DFT results

| crystal | system | method | remark | result |
|---|---|---|---|---|
| amorphous Al2O3 with 7.2 OH groups/nm² | Si atom (in Cl5Si2; bonded to 2 Cl and Si, and to O of the surface) of the adsorbed product of the step O-H* + Si2Cl6 → O-Si(SiCl3)Cl2* + HCl (SiCl3 = trichlorosilyl), at a coverage of 0.90/nm² | r2SCAN ΔSCF on r2SCAN+rVV10 geometries | not checked against measurements; one small patch, and a learned potential made the glass; the surface is metastable, as it has a lower form; the product may have lower forms | Si 2p3/2 core-level shift with respect to Si bound to 3 Cl and another Si in gaseous Si2Cl6 -1.83 eV; Si 2p3/2 BE shift due to initial-state effects (ref. Si bound to 3 Cl and Si in Si2Cl6 vapour) -1.21 eV; final-state contribution to the Si 2p3/2 core-level shift relative to Si bonded to 3 Cl and Si in gas-phase Si2Cl6 -0.62 eV |
| isolated HfO2(011) slab of 5 cation layers cleaved from the bulk polar orthorhombic Pmn21 phase | indexed on a 3.4 × 5.1 × 3.8 Å cell, with 2 × (O replaced by 2 F) on each face per 43 Å² cell, faces named by its polarization as cut | r2SCAN+rVV10 | not checked against measurements; the film left that phase as it relaxed, and what it became depends on the search | vertical distance from cation layer 1 to cation layer 2, counted from the surface with positive bound charge 3.089 Å; vertical distance from cation layer 2 to cation layer 3, counted from the surface with positive bound charge 3.125 Å; vertical distance from cation layer 3 to cation layer 4, counted from the surface with positive bound charge 3.125 Å; vertical distance from cation layer 4 to cation layer 5, counted from the surface with positive bound charge 3.089 Å |